First-principles data

With GGA-PBEsol, we obtain for AgH₆InRu in P312, trigonal a softest optical mode frequency at q = 0 (negative if unstable) of 61.34 cm^-1, a direction-averaged optical dielectric constant of 9.437 and a directionally averaged long-wavelength refractive index of 3.072. Calculations on Cs₂Se₃Ti in Cmcm, orthorhombic with PET-MAD-S 1.6 (machine-learned potential) yield a softest optical mode frequency at q = 0 (negative if unstable) of 27.55 cm^-1.